compound  case  functional  remark  result
amorphous gallium zinc oxide with an atomic Ga:Zn ratio of 5:1  Ga atom (bonded to 4 O at 1.80 to 1.94 Å), quenched, defect-free, sample ID 8  LAK on r2SCAN geometries  such values missed their lab check; a learned potential made the glass  ⁷¹Ga quadrupolar coupling constant C_Q 17.8 MHz
zinc-blende GaAs  pair made of a gallium-on-arsenic antisite and a gallium-on-arsenic antisite, charge -1, spin 1/2, about C1 symmetry, nucleus: Ga with 3 As at 2.45 Å and 1 Ga at 2.55 Å, 2.55 Å from the atom with the most spin  DD-PBE0 on HSE06 geometries  sensitive to the k-mesh; the isotropic part lacks core polarization  ⁶⁹Ga isotropic hyperfine coupling 222 MHz; b(⁶⁹Ga) (axial hf term, A∥ = a + 2b) 47.9 MHz
diffusion of the interstitial F along the Σ5 (310)[001] symmetric tilt grain boundary in θ-CuAl2  -  PBEsol  not checked against measurements  energy of the defect at the boundary minus that of the same defect in bulk CuAl2 -0.03 eV
reaction Mo(C6H6)2* → Mo(cyclo[CCHCHCHCHCH])(C6H6)* + H* on C6H6-precovered Mo(321), C6H6 density 1.2 nm⁻²  lateral cell area: 1.67 nm²  rev-vdW-DF2  this method missed its lab check on clean surfaces' barriers; DFT didn't follow the whole path  transition-state energy relative to the gas-phase reactant -4.16 eV